MgZnW2O8 (magnesium zinc tungsten oxide) (P2, monoclinic), substitutional vanadium impurity at the W site (site 1 of 2), substitution level 1/8
functional: GGA-PBE
net spin moment of the cell: 1 μB
largest spin moment on one atom: 0.159 μB

LiNbO3-type lithium tantalate, neutral Li vacancy defect (VLi), 40-atom host supercell
functional: GGA-PBEsol
net spin moment of the cell: 1 μB
largest spin moment on one atom: 0.111 μB